DFT results

PuSe2Cl4 (P-1, No. 2) by r2SCAN+rVV10 => mean Bader charge (Pu) 2.15 e, mean Bader charge (Se) 0.18 e, mean Bader charge (Cl) -0.63 e
Ta2CoS6 (C2/m, No. 12) by r2SCAN+rVV10 => mean Bader charge (Co) 0.63 e, mean Bader charge (Ta) 2.09 e, mean Bader charge (S) -0.80 e
C2H10CeCl3O3 (P-1, No. 2) by r2SCAN+rVV10 => mean Bader charge (Ce) 2.19 e, mean Bader charge (H) 0.28 e, mean Bader charge (C) 0.44 e, mean Bader charge (O) -1.21 e, mean Bader charge (Cl) -0.73 e
γ-MoBi2O6 by r2SCAN => mean Bader charge (Bi) 2.01 e, mean Bader charge (Mo) 2.81 e, mean Bader charge (O) -1.14 e
AlGa3Sr (I4mm, No. 107) by r2SCAN => mean Bader charge (Sr) 1.37 e, mean Bader charge (Ga) -0.77 e, mean Bader charge (Al) 0.96 e
Al4Pd3NiLa2 (P-4m2, No. 115) by r2SCAN => mean Bader charge (La) 1.54 e, mean Bader charge (Ni) -1.38 e, mean Bader charge (Pd) -2.37 e, mean Bader charge (Al) 1.35 e
C18H18ClNO (P-1, No. 2) by r2SCAN+rVV10 => mean Bader charge (C) 0.08 e, mean Bader charge (H) 0.08 e, mean Bader charge (O) -1.23 e, mean Bader charge (N) -1.35 e, mean Bader charge (Cl) -0.26 e
Mg2Pd4Zn3 (C2/m) by r2SCAN => mean Bader charge (Mg) 1.60 e, mean Bader charge (Pd) -0.93 e, mean Bader charge (Zn) 0.18 e
AuMg2Ge (Pmmn, No. 59) by r2SCAN => mean Bader charge (Mg) 1.61 e, mean Bader charge (Au) -1.86 e, mean Bader charge (Ge) -1.35 e
In3AuSr4 (P4/mmm, No. 123) by r2SCAN => mean Bader charge (Sr) 1.29 e, mean Bader charge (Au) -1.46 e, mean Bader charge (In) -1.24 e
AlRh5Fe2 (Pbam, No. 55) by r2SCAN => mean Bader charge (Fe) 0.75 e, mean Bader charge (Rh) -0.71 e, mean Bader charge (Al) 2.07 e
Sc4P2Se (R-3m, No. 166) by r2SCAN => mean Bader charge (Sc) 1.35 e, mean Bader charge (P) -1.99 e, mean Bader charge (Se) -1.40 e
Zr4Cu3SrO12 (Im-3, No. 204) by r2SCAN+U => mean Bader charge (Sr) 1.59 e, mean Bader charge (Cu) 1.20 e, mean Bader charge (Zr) 2.68 e, mean Bader charge (O) -1.32 e
AuIrMg2 (P4/mmm, No. 123) by r2SCAN => mean Bader charge (Mg) 1.62 e, mean Bader charge (Ir) -1.83 e, mean Bader charge (Au) -1.41 e
Sn4AlMg5 (P4/mmm, No. 123) by r2SCAN => mean Bader charge (Mg) 1.47 e, mean Bader charge (Al) -1.67 e, mean Bader charge (Sn) -1.42 e
SmCuSb2 (P4/nmm) by r2SCAN => mean Bader charge (Sm) 1.54 e, mean Bader charge (Cu) -0.09 e, mean Bader charge (Sb) -0.73 e
ScRuPdAl (P4mm) by r2SCAN => mean Bader charge (Sc) 1.55 e, mean Bader charge (Ru) -1.90 e, mean Bader charge (Pd) -1.40 e, mean Bader charge (Al) 1.75 e
Mg5PtAg4 (P4/mmm) by r2SCAN => mean Bader charge (Mg) 1.57 e, mean Bader charge (Pt) -2.02 e, mean Bader charge (Ag) -1.46 e
Ga3AuCa (I4mm, No. 107) by r2SCAN => mean Bader charge (Ca) 1.43 e, mean Bader charge (Au) -1.29 e, mean Bader charge (Ga) -0.05 e
AlZn8 (I4/mmm, No. 139) by r2SCAN => mean Bader charge (Zn) -0.07 e, mean Bader charge (Al) 0.54 e
Ga6In12Mg (R-3, No. 148) by r2SCAN => mean Bader charge (Mg) 1.41 e, mean Bader charge (In) -0.03 e, mean Bader charge (Ga) -0.18 e
Cu5Fe (Amm2, No. 38) by r2SCAN => mean Bader charge (Fe) 0.34 e, mean Bader charge (Cu) -0.07 e
BiZnSr2Sb (P21/m, No. 11) by r2SCAN+rVV10 => mean Bader charge (Sr) 1.40 e, mean Bader charge (Zn) 0.05 e, mean Bader charge (Bi) -1.22 e, mean Bader charge (Sb) -1.64 e
MnSrBaSe3 (Pnma, No. 62) by r2SCAN+rVV10 => mean Bader charge (Ba) 1.44 e, mean Bader charge (Sr) 1.52 e, mean Bader charge (Mn) 1.03 e, mean Bader charge (Se) -1.33 e
CrOF3 (P41, No. 76) by r2SCAN+U => mean Bader charge (Cr) 2.29 e, mean Bader charge (O) -0.43 e, mean Bader charge (F) -0.62 e
Zn6Pr2Ge3 (P-62m, No. 189) by r2SCAN => mean Bader charge (Pr) 1.46 e, mean Bader charge (Zn) 0.03 e, mean Bader charge (Ge) -1.03 e
AgRhBa4 (C2/c, No. 15) by r2SCAN+rVV10 => mean Bader charge (Ba) 0.89 e, mean Bader charge (Rh) -1.96 e, mean Bader charge (Ag) -1.58 e
Ga2AuAgCa (Imm2, No. 44) by r2SCAN => mean Bader charge (Ca) 1.46 e, mean Bader charge (Ag) -0.33 e, mean Bader charge (Au) -1.10 e, mean Bader charge (Ga) -0.01 e
Mn4MgO8 (Pc, No. 7) by r2SCAN+U => mean Bader charge (Mg) 1.76 e, mean Bader charge (Mn) 1.90 e, mean Bader charge (O) -1.17 e
V2CrO7 (Pa-3, No. 205) by r2SCAN+U => mean Bader charge (Cr) 2.19 e, mean Bader charge (V) 2.33 e, mean Bader charge (O) -0.98 e
AuCu4Ca2Ge3 (P-4m2, No. 115) by r2SCAN => mean Bader charge (Ca) 1.43 e, mean Bader charge (Cu) -0.19 e, mean Bader charge (Au) -0.73 e, mean Bader charge (Ge) -0.45 e
GaTi2C (R-3m, No. 166) by r2SCAN => mean Bader charge (Ti) 1.52 e, mean Bader charge (Ga) -0.98 e, mean Bader charge (C) -2.06 e